Computed values

Crystal  Symmetry  System  Method  Remark  Result
orthorhombic hafnia  Pca2_1, #29  Ca hopping between interstitial positions, path: the lowest for long-range travel along one line, charge +2  r2SCAN  depends on the cell's size; a rival form or path lies close; it may have changed its form; not checked against measurements  diffusion barrier at -2% equibiaxial strain in the (001) plane 2.661 eV
β-gallium(III) oxide  C2/m, #12  C_{i} defect, net spin 0 μB at charge +4 and 1 μB at charge +3  HSE06  one charge is never the lowest (negative U); from an extrapolated curve; such barriers missed their lab check, and real ones can be far lower  classical barrier for electron capture at charge state +4 (configuration-coordinate diagram) 0.05 eV; E_b (Marcus), electron capture, q = +4 0.05 eV
Si(111) with a monolayer of H (one on each outermost Si atom)  -  etch step (*Si)3Si• + FNO(g) → (*Si)3SiF + NO(g) (the dangling bond taking F from FNO), 1.15 nm² cell  rev-vdW-DF2//r2SCAN+rVV10  not checked against measurements; other bonds change too  ΔE_rxn with reactants and products at infinite separation -2.60 eV; reaction energy ΔE_r (free reactants to adsorbed products, desorption excluded) -3.21 eV; energy required to desorb the volatile reaction product 0.60 eV
gaseous LaCl2I  -  name: dichloroiodolanthanum  ωB97M-V//ωB97X-D3(BJ)  not checked against measurements  adiabatic ionization potential 9.07 eV; adiabatic electron affinity EA_ad 1.57 eV
bare rutile SnO2(110)  -  ordered monolayer of the thiol C18H38S (R-SH → RS* + H*, R = octadecyl, H* on a surface anion), 2.33 molecules per nm², 1 per cell  optB88-vdW on rev-vdW-DF2 geometries  not checked against measurements; sensitive to the slab's thickness  SAM formation energy per molecule vs the unfunctionalized surface and gas-phase precursor (negative if exothermic) -4.05 eV
orthorhombic platinum silicide  Pnma, #62  randomly located silicon vacancy defects (V_Si), 3.0 per 100 lattice sites, or 6% of the Si sites, atoms at rest, averaged over directions  r2SCAN + Kubo-Greenwood on PBEsol geometries  not checked against measurements; the perfect host distorts too; part may come from the host's own distortion  residual (zero-temperature) resistivity 41.2 micro-ohm cm; ρ_res/c (c = defect concentration) 14 μΩ cm per % of sites
the gas-phase reaction Sn(NHtBu)4 → Sn(NHtBu)3 + NHtBu  -  -  PBE0-D3(BJ)  not checked against measurements  bond dissociation enthalpy at 298 K 254.4 kJ/mol; reaction entropy change at 298 K, 1 bar 210 J/(mol K)
bare Cu(111)  -  reaction RuO4 → RuO3* + O* at a full inhibitor layer of butylamine (bound by BuNH2 → C4H10N* + ½ H2; 6.1 per nm²), 1.48 nm² cell  optB88-vdW//r2SCAN+rVV10  not checked against measurements; from a constrained structure, not a true saddle; the top may be a constrained point on the way into the layer  ΔE‡ relative to the separated reactants 0.86 eV; ΔE‡ shift of the TS level by the inhibitor (inhibited − uninhibited, best site on each) 2.75 eV
rhombohedral Sb2Te3  R-3m  interstitial Si, in the growth that favours it most, with chemical potentials relative to the elements of -0.02 eV for Si  r2SCAN+rVV10 with HSE06 band edges + a hydrogenic model with r2SCAN's band mass  an unsure finite-size correction; a lower state may be missing; not checked against measurements  E_f(q = +1, E_F = E_VBM) 1.64 eV; E_f(q = 0, E_F = E_VBM) 2.07 eV
amorphous In-Ga-Zn oxide (In:Ga:Zn = 3:2:1)  -  O atom (bonded to 3 In and 1 Zn; 2.73 Å from the defect) at interstitial H (charge -1; as H on metal; nearest metals Zn at 1.8 Å, In at 1.9 Å, Ga at 2.9 Å, Zn at 3.1 Å and In at 3.1 Å)  HSE06 on r2SCAN geometries  such values missed their lab check; a learned potential made the glass; usually not the lowest form at this charge  ¹⁷O quadrupole coupling C_Q (eQV_zz/h) 3.68 MHz
the aqueous cleavage of the Si-Si bond of Si(SiH3)2(OH)-SiH3 (a cluster model of silicon) by water (helped by F⁻)  -  3 further explicit waters, etchant at 1 mol/L, direct path with no adduct  r2SCAN-D4/SMD//B3LYP-D4  this method missed its lab check; the change with temperature is unreliable  log10 of the Eyring rate constant per bond (s⁻¹) at 80 °C and 1 M etchant -1.3
homogeneous gas-phase protolytic reaction between In(CH3)3 and N2H4 producing In(NH2NH)(CH3)2 and CH4  -  -  CCSD(T)//ωB97X-D3(BJ)  the same calculation in ωB97M-V missed its lab check on activation energies; its basis overbinds saddles with such heavy atoms, so the barrier is probably too low  enthalpic barrier at 298 K from infinitely separated reactants along the singlet reaction path 61.8 kJ/mol
vacancy on an O site in a stack of m-HfO2(010) with W(110) electrodes on both sides  -  4.2 Å from the electrode's outer plane at interface 1, in the monoclinic HfO2, at a site bonded to 3 Hf, 9.4×10¹³ per cm²  HSE06  one site in one model; only its sign was checked against measurements  ΔSBH for electrons (positive = increase in effective work function) -0.35 eV
cubic ruthenium aluminide  Pm-3m, #221  Mn_{Ru} defect, rich limits set by the pure elements or spontaneous vacancies, ignoring other compounds  r2SCAN  not checked against measurements  dissolution energy of Mn from bulk Mn (Ru-rich) 0.00 eV; dissolution energy of Mn from bulk Mn (Al-rich) -1.43 eV
low-density a-InGaZnO4 model with ρ = 5.53 g·cm⁻³  -  Zn atom (bonded to 3 O and 1 H; to 4 O without the defect; 1.77 Å from the defect) at an O vacancy holding one H (charge +1; as H on metal; the missing O was bonded to 1 In, 1 Ga and 2 Zn; nearest metals Ga at 1.9 Å, Zn at 2.0 Å, In at 2.3 Å, Zn at 2.6 Å and Ga at 3.5 Å)  LAK on r2SCAN geometries  such values missed their lab check; a learned potential made the glass  zinc-67 quadrupolar coupling C_Q 19.8 MHz
HfO2/SiO2 on Si(001) (model 2)  -  Si atom (bonded to 3 Si at 2.35 to 2.38 Å; 0.0 Å from the defect's centre; 0.4 Å into the Si from the Si/SiO2 interface at the channel's upper face) at a Si dangling bond (backed by three Si) (charge -1; 0.4 Å into the Si from the Si/SiO2 interface at the channel's upper face) in a stack  HSE06 ΔSCF  atoms' shifts narrowly missed their lab check; one small model of the interface; the frozen core made Si's shifts 12% too large in test molecules  E_B(Si 2p, with defect) − E_B(Si 2p, same atom without defect) -1.46 eV
gas-phase reaction [IrCl(PF3)2]2 → 2 IrCl(PF3)2  -  -  a collision-limit estimate on CCSD(T)//PBE0-D3(BJ)  not checked against measurements  log10 of the upper limit to the high-pressure-limit rate constant (s⁻¹) at 200 °C -3.6; log10 of the upper limit to the high-pressure-limit rate constant (s⁻¹) at 300 °C 0.5; log10 of the upper limit to the high-pressure-limit rate constant (s⁻¹) at 400 °C 3.3
α-quartz silicon dioxide  P3_221, #154  Au_{Si} defect, charge 0, spin 1/2, about C1 symmetry, nucleus: O with 1 Si at 1.65 Å and 1 Au at 1.89 Å, 3.69 Å from the atom with the most spin  DD-PBE0 on HSE06 geometries  -  ¹⁷O A_iso -13.3 MHz; b(¹⁷O) in A∥ = a + 2b -57.6 MHz; net unpaired spin inside the atomic Voronoi polyhedron 0.313 electrons
gaseous 4-NCC6H4NH2⁺  -  doublet, cation of: 4-aminobenzonitrile  ωB97X-D3(BJ)  -  Hirshfeld charge of the NH2 group 0.36 e; lowest Hirshfeld charge q(C) among C atoms with no bonded H neighbors 0.09 e; max. Hirshfeld charge per C atom bearing no H 0.13 e; algebraically smallest Hirshfeld charge of an individual CH moiety 0.10 e; maximum Hirshfeld group charge q_max(CH) 0.12 e; Hirshfeld charge q of the N atom without N–H bonds -0.12 e
Rh(111) with a terrace Br coverage of 1.0 nm⁻²  -  etch step *Rh + *Br → RhBr(g) (the Rh is an adatom, and takes Br from the terrace), 0.99 nm² cell  r2SCAN+rVV10  not checked against measurements; r2SCAN+rVV10's magnetism here may be an artefact; the open-shell product is less sure  effective barrier including desorption, defined as the largest rise from any state to a later state 4.40 eV
polar orthorhombic HfO2 (space group 29) with cation-site Be at 3.12% and compensating O vacancies on 1.56% of the O sublattice  -  stress-free, one quasi-random Hf31BeO63 cell, single domain, axis 1 the long one and 3 along the polarization as counted from fluorite  PBEsol  not checked against measurements  d33 -3.1 pm/V; d31 -2.5 pm/V; d32 -2.1 pm/V; d15 -2.0 pm/V; d24 7.1 pm/V; d33,f (clamped film, along c) -4.51 pm/V
Mo(CH3)Cl(ads) → MoCl(ads) + CH3(ads) on Mo(110)  -  -  harmonic transition-state theory on RPBE//rev-vdW-DF2  -  log10(k_1/s⁻¹), forward step, T = 200 °C 1.9; log10(k_1/s⁻¹), forward step, T = 300 °C 3.8; log10(k_1/s⁻¹), forward step, T = 400 °C 5.1; log₁₀(k_−1/s⁻¹), reverse step, per site with θ = 1 for each reacting adsorbate, T = 300 °C 5.3
substitution step from [Si(OH)4] + C4H6O6 to [Si(C4H5O6)(OH)3] + H2O in water  -  ligand, in any protonation state: L-tartrate  PBE0-D3(BJ)/SMD//B3LYP-D4 with 12 explicit outer waters  not checked against measurements, and ωB97M-V/SMD's mean absolute error on binding constants is 1.8 log units  decimal logarithm of the equilibrium constant K at 25 °C -0.1
monoclinic zirconium dioxide  -  Mn_{i} defect  DD-RSH-CAM  a lower state may be missing; this method missed its lab check on levels  PL FWHM (300 K, hole capture, initial charge +2) 0.69 eV